Computed values

1. Ba<sub>2</sub>SrHfTi<sub>2</sub>O<sub>9</sub> (space group P3m1): PBE (remark: doubtful: the cell and its end members may not have kept one structure) mixing energy relative to Ba<sub>3</sub>HfTi<sub>2</sub>O<sub>9</sub> and Sr<sub>3</sub>HfTi<sub>2</sub>O<sub>9</sub> in the P-3m1 structure 2.830 meV/atom